Simulation summary

## Sn substitutionals on Si sites at the (011) TB in C54 TiSi₂, 0.88 solutes/nm², a < b < c setting
RPBE results
remark: not checked against measurements
segregation energy from the same sort of site in bulk TiSi2 (negative if bound) (most stable site): -0.11 eV